First-principles data

tetragonal Nb₂CoLaO₇Br (P4/mmm), ε_biax = +1.5% in the (001) plane / DFT (PBEsol) / density of states within about 0.4 eV of the Fermi level 0.361 states/eV per atom / spin polarisation near the Fermi level -68.52 % / largest spin moment on one atom 2.422 μB / energy relative to the unstrained cell 4.038 meV/atom / mean in-plane stress, positive in tension 3.109 GPa
cubic GaTi₃C (Pm3̄m) / DFT-LDA / Poisson's ratio (Hill average) 0.249 / longitudinal speed of sound in a polycrystal 7.633 km/s / transverse speed of sound in a polycrystal 4.413 km/s / elastic Debye temperature 610.8 K
monoclinic Pt₁₀TiTa (C2/m) / DFT (r2SCAN) / density of states within about 0.4 eV of the Fermi level 0.745 states/eV per atom
rhombohedral Zn₃Mg₄O₇ (R3m), -4.5% (112̄0) biaxial strain, out-of-plane dimension fixed / DFT (r2SCAN) / hole mass (harmonic mean over directions) 1.252 m_e / energy relative to the unstrained cell 59.50 meV/atom / mean in-plane stress, positive in tension -24.54 GPa
tetragonal AuUSb₂ (P4/nmm), ε_biax = +3% in the (001) plane / hybrid DFT (HSE06) / calculated band gap 0.00 eV
cubic ZrCu₃LiTe₄ (P4̄3m), +3.6% [001]/[110] shear strain / HSE03 / calculated smallest direct gap 2.417 eV / median energy of the optical transitions 4.826 eV
WRu2Ni3Al4 (P4mm) / AM05 (remark: doubtful: it includes the strain energy of another functional's geometry) / formation energy -0.51 eV/atom
hexagonal ZnYIn (P6̄2m) / DFT (PBEsol) / volume 21.5 Å³/atom
orthorhombic Pd₁₅Nb₂HfSi₃ (Cmmm), [010] axis strained uniaxially by -1.6% / PET-OMAD-S (machine-learned potential) / volume 15.0 Å³/atom
orthorhombic Hg₃CdTe₄ (Pmn2₁), ε_biax = -2.25% in the (001) plane / DFT (PBEsol) / energy relative to the unstrained cell 8.583 meV/atom / mean in-plane stress, positive in tension -1.752 GPa
tetragonal MnPb₄Se₂Te₃ (I4mm) / TPSSh (remark: not the ground state) / magnetic moment 0.50 μB/atom
Al5P2As2Sb (C2), on the lattice of Ga5P2As2Sb / DFT-LDA / calculated smallest direct gap 1.512 eV